{"compound": "Ga", "space_group": "Cmcm", "method": "r2SCAN meta-GGA", "imaginary part of the interband dielectric function at 0.5 eV": 20, "imaginary part of the interband dielectric function at 0.75 eV": 33, "imaginary part of the interband dielectric function at 1 eV": 55, "imaginary part of the interband dielectric function at 1.25 eV": 41, "imaginary part of the interband dielectric function at 1.5 eV": 40, "imaginary part of the interband dielectric function at 2 eV": 43}
{"compound": "Tl2PuCl6", "space_group": "P21/c", "method": "r²SCAN+U", "d_NN(Pu–Cl) [Å]": 2.60, "d_NN(Tl–Cl) [Å]": 3.24}
{"compound": "Ti2CuZn", "space_group": "P4/mmm", "method": "r2SCAN meta-GGA", "avg. Bader charge (Ti) [e]": 1.06, "avg. Bader charge (Cu) [e]": -1.16, "avg. Bader charge (Zn) [e]": -0.96}
{"compound": "La2ScAl2", "space_group": "P4/mbm", "method": "r2SCAN meta-GGA", "spectral position of the reflectivity minimum [nm]": 630, "minimum reflectance of the dip [%]": 50}
{"compound": "SnRbCsTeS2", "space_group": "C2/m", "method": "HSE06 hybrid DFT", "calculated lowest direct bandgap [eV]": 2.74, "calculated electronic band gap E_g with SOC included [eV]": 2.49, "calculated minimum direct band gap with spin-orbit coupling [eV]": 2.60}
{"compound": "changoite (Na2Zn(SO4)2·4H2O)", "method": "r2SCAN meta-GGA", "elastic constant C46 [GPa]": -4.3}
{"compound": "C22H28MnN6O10S2", "space_group": "P-1", "method": "r²SCAN+rVV10 shifted to the HSE06 gap", "n_∞": 1.72, "electronic contribution to the dielectric constant": 2.95, "real refractive index (589 nm)": 1.75, "optical birefringence (λ → ∞)": 0.338, "optical anisotropy Δn (589 nm)": 0.377, "absorption threshold for vertical transitions at α = 1 μm⁻¹ [eV]": 4.40}
{"compound": "KLiSnF6", "space_group": "P-31c", "method": "r2SCAN meta-GGA", "ab-plane hole mass [m0]": 50}
{"compound": "RbIBr3", "space_group": "Pmmn", "method": "r²SCAN+rVV10", "Rb-site V_zz [×10²¹ V/m²]": -3.17, "asymmetry parameter of the electric field gradient at Rb": 0.05, "Rb quadrupolar coupling magnitude [MHz]": 10.2, "highest zero-field quadrupole resonance frequency of the Rb nuclei [MHz]": 5.11, "I-site V_zz [×10²¹ V/m²]": 116, "asymmetry parameter of the electric field gradient at I": 0.97}
{"compound": "AuKGeS3", "space_group": "P21/c", "method": "r²SCAN+SOC", "spin-splitting energy ΔE (VB) [meV]": 0.00, "coefficient α of the SOC-induced valence-band spin splitting [eV Å]": 0.00, "spin splitting of the conduction band [meV]": 0.00, "coefficient α of the linear-in-k spin splitting in the conduction band [eV Å]": 0.00}
{"compound": "La2CrO5", "space_group": "Pnma", "method": "r²SCAN+U", "Cr-site V_zz [×10²¹ V/m²]": 7.37, "asymmetry parameter of the electric field gradient at Cr": 0.58, "Cr quadrupolar coupling magnitude [MHz]": 26.7, "highest zero-field quadrupole resonance frequency of the Cr nuclei [MHz]": 14.1}
{"compound": "MgPd6Bi", "space_group": "P4/mmm", "method": "r2SCAN meta-GGA", "remark": "metallic, and in good metals electrons carry most of the heat", "κ_e (Wiedemann–Franz, 300 K) [W/mK]": 39, "Pugh ratio (K/G)": 3.36, "speed of longitudinal sound waves [km s⁻¹]": 4.26, "shear wave velocity [km s⁻¹]": 1.97, "mean acoustic wave velocity [km s⁻¹]": 2.22, "θ_D [K]": 261, "κ_min [W/mK]": 0.71}